Calculated properties

gaseous SiMe2(OSiMe3)2, name: octamethyltrisiloxane by ωB97M-V without VV10//ωB97X-D3(BJ) => dipole moment 0.19 D, mean electronic polarisability at zero frequency 25.9 Å3
gaseous ScCp2Br by PBE0-D3(BJ) => dipole moment 3.79 D, HOMO level -6.45 eV, calculated frontier orbital energy gap 4.62 eV, E_ZPE 446.0 kJ/mol, standard molar entropy at 298 K 453 J/(mol K), harmonic vibrational frequency of the most intense IR band 815 1/cm
gaseous Mo(OSi(OSiH3)3)(OH)F4 by ωB97X-D3(BJ) => dipole moment 3.56 D
gaseous CoCp(CO) by ωB97X-D3(BJ) => dipole moment 1.00 D
gaseous NiO(OH), name: hydroxooxonickel by ωB97M-V without VV10//ωB97X-D3(BJ) => dipole moment 1.82 D
isolated neutral Xe–Hf diatomic system, lowest electronic state found, positive when Hf carries the partial positive charge by scalar-relativistic r²SCAN => dipole moment at a separation of 1.5 Å 0.29 D, dipole moment at a separation of 1.6 Å 0.05 D, dipole moment at a separation of 1.8 Å -0.98 D, dipole moment at a separation of 2 Å -1.69 D, dipole moment at a separation of 2.2 Å -2.44 D, dipole moment at a separation of 2.4 Å -3.00 D
isolated neutral Ga–Nb diatomic system, lowest electronic state found, positive when Nb carries the partial positive charge by scalar-relativistic r²SCAN => dipole moment at a separation of 0.3 Å -0.29 D, dipole moment at a separation of 0.35 Å 0.27 D, dipole moment at a separation of 0.4 Å 4.22 D, dipole moment at a separation of 0.45 Å 4.00 D, dipole moment at a separation of 0.5 Å 3.27 D, dipole moment at a separation of 0.6 Å 3.24 D
gaseous AsMe2I by PBE0-D3(BJ) => dipole moment 2.65 D, HOMO level -6.86 eV, calculated frontier orbital energy gap 5.32 eV, E_ZPE 196.1 kJ/mol, standard molar entropy at 298 K 360 J/(mol K), harmonic vibrational frequency of the most intense IR band 842 1/cm
gaseous Mo(N(SiH3)2)Cl4 by ωB97X-D3(BJ) => dipole moment 4.82 D
gaseous Zr(nPr)Cl3 by PBE0-D3(BJ) => dipole moment 2.93 D, HOMO level -7.80 eV, calculated frontier orbital energy gap 5.61 eV, E_ZPE 251.0 kJ/mol, standard molar entropy at 298 K 450 J/(mol K), harmonic vibrational frequency of the most intense IR band 406 1/cm
isolated neutral Se–Ag diatomic system, lowest electronic state found, positive when Ag carries the partial positive charge by scalar-relativistic r²SCAN => dipole moment at a separation of 0.3 Å -1.90 D, dipole moment at a separation of 0.35 Å 1.06 D, dipole moment at a separation of 0.4 Å -1.82 D, dipole moment at a separation of 0.45 Å 3.79 D, dipole moment at a separation of 0.5 Å -2.26 D, dipole moment at a separation of 0.6 Å -3.40 D
isolated neutral Sc–La diatomic system, lowest electronic state found, positive when La carries the partial positive charge by scalar-relativistic r²SCAN => dipole moment at a separation of 1.3 Å 0.22 D, dipole moment at a separation of 1.4 Å 0.98 D, dipole moment at a separation of 1.5 Å 1.04 D, dipole moment at a separation of 1.6 Å 0.91 D, dipole moment at a separation of 1.8 Å 0.93 D, dipole moment at a separation of 2 Å 0.50 D
an isolated pair of neutral C and Sc atoms, lowest electronic state found, positive if the Sc end is positive by scalar-relativistic r²SCAN => dipole moment at a separation of 0.35 Å 2.03 D, dipole moment at a separation of 0.4 Å 1.27 D, dipole moment at a separation of 0.45 Å 0.51 D, dipole moment at a separation of 0.5 Å 0.08 D, dipole moment at a separation of 0.6 Å -2.89 D, dipole moment at a separation of 0.7 Å -3.07 D
gaseous Ti(NEtMe)4, name: tetrakis(ethylmethylamido)titanium by ωB97M-V without VV10//ωB97X-D3(BJ) => dipole moment 0.11 D
an isolated pair of neutral Ti and In atoms, lowest electronic state found, positive if the In end is positive by scalar-relativistic r²SCAN => dipole moment at a separation of 0.25 Å 0.17 D, dipole moment at a separation of 0.3 Å 1.77 D, dipole moment at a separation of 0.35 Å 1.53 D, dipole moment at a separation of 0.4 Å 1.70 D, dipole moment at a separation of 0.45 Å 1.72 D, dipole moment at a separation of 0.5 Å -0.28 D
isolated neutral Na–Ni diatomic system, lowest electronic state found, positive when Ni carries the partial positive charge by scalar-relativistic r²SCAN => dipole moment at a separation of 0.15 Å -3.22 D, dipole moment at a separation of 0.2 Å -2.99 D, dipole moment at a separation of 0.25 Å -2.71 D, dipole moment at a separation of 0.3 Å 1.17 D, dipole moment at a separation of 0.35 Å 1.17 D, dipole moment at a separation of 0.4 Å 1.16 D
gaseous Hf(C5Me5)(BH4)2Cl, from the crystal with space group P21/c, 4 formula units per primitive cell, hypothetical packing copied from the Zr analogue by rev-vdW-DF2 => dipole moment 5.19 D, average Hf–Cl bond length 2.381 Å, average Hf–C bond length 2.491 Å, average Hf–B bond length 2.309 Å
gaseous BI2, name: boron diiodide by ωB97M-V without VV10//ωB97X-D3(BJ) => dipole moment 0.57 D
gaseous RuMeCl3, name: trichloro(methyl)ruthenium by ωB97M-V without VV10//ωB97X-D3(BJ) (remark: a ground state's spin is unsure) => dipole moment 2.20 D
gaseous Mo(CH3O)(OH)F2 by ωB97X-D3(BJ) => dipole moment 2.16 D
gaseous TiCpCl, name: chloro(cyclopentadienyl)titanium by ωB97M-V without VV10//ωB97X-D3(BJ) => dipole moment 3.45 D
an isolated pair of neutral Be and Tc atoms, lowest electronic state found, positive if the Tc end is positive by scalar-relativistic r²SCAN => dipole moment at a separation of 0.8 Å 3.33 D, dipole moment at a separation of 0.9 Å 3.21 D, dipole moment at a separation of 1 Å 3.05 D, dipole moment at a separation of 1.1 Å 0.41 D, dipole moment at a separation of 1.2 Å 1.35 D, dipole moment at a separation of 1.3 Å 1.84 D
isolated neutral Ge–Zr diatomic system, lowest electronic state found, positive when Zr carries the partial positive charge by scalar-relativistic r²SCAN => dipole moment at a separation of 0.3 Å -0.50 D, dipole moment at a separation of 0.35 Å -2.27 D, dipole moment at a separation of 0.4 Å 3.26 D, dipole moment at a separation of 0.45 Å 3.28 D, dipole moment at a separation of 0.5 Å 2.72 D, dipole moment at a separation of 0.6 Å 3.48 D
gaseous SiH2Me2 by PBE0-D3(BJ) => dipole moment 0.80 D, HOMO level -8.82 eV, calculated frontier orbital energy gap 8.66 eV, E_ZPE 236.2 kJ/mol, standard molar entropy at 298 K 297 J/(mol K), harmonic vibrational frequency of the most intense IR band 2192 1/cm
gaseous Al(CH3)F2 by ωB97X-D3(BJ) => dipole moment 2.30 D
isolated neutral B–Br diatomic system, lowest electronic state found, positive when Br carries the partial positive charge by scalar-relativistic r²SCAN => dipole moment at a separation of 0.9 Å 4.39 D, dipole moment at a separation of 1 Å 4.82 D, dipole moment at a separation of 1.1 Å 4.92 D, dipole moment at a separation of 1.2 Å 4.85 D, dipole moment at a separation of 1.3 Å 4.66 D, dipole moment at a separation of 1.4 Å 4.35 D
isolated neutral Ge–Ir diatomic system, lowest electronic state found, positive when Ir carries the partial positive charge by scalar-relativistic r²SCAN => dipole moment at a separation of 0.35 Å -1.54 D, dipole moment at a separation of 0.4 Å -1.22 D, dipole moment at a separation of 0.45 Å -2.65 D, dipole moment at a separation of 0.5 Å -3.40 D, dipole moment at a separation of 0.6 Å -3.06 D, dipole moment at a separation of 0.7 Å -2.45 D
gaseous MoH(OSiH2OSiH2OSiH2OSiH3)Cp2 by ωB97X-D3(BJ) => dipole moment 5.73 D
gaseous Fe(CO)(NO)2, name: carbonyldinitrosyliron by ωB97M-V without VV10//ωB97X-D3(BJ) (remark: spin-contaminated) => dipole moment 1.58 D
isolated neutral Ag–I diatomic system, lowest electronic state found, positive when I carries the partial positive charge by scalar-relativistic r²SCAN => dipole moment at a separation of 0.35 Å -2.98 D, dipole moment at a separation of 0.4 Å -3.37 D, dipole moment at a separation of 0.45 Å -3.69 D, dipole moment at a separation of 0.5 Å -0.28 D, dipole moment at a separation of 0.6 Å -0.25 D, dipole moment at a separation of 0.7 Å 0.71 D
gaseous AgI, name: silver monoiodide by ωB97M-V without VV10//ωB97X-D3(BJ) => dipole moment 5.55 D
isolated neutral B–Cs diatomic system, lowest electronic state found, positive when Cs carries the partial positive charge by scalar-relativistic r²SCAN (remark: the basis may hold a barely bound electron too tightly) => dipole moment at a separation of 0.15 Å -4.31 D, dipole moment at a separation of 0.45 Å 2.78 D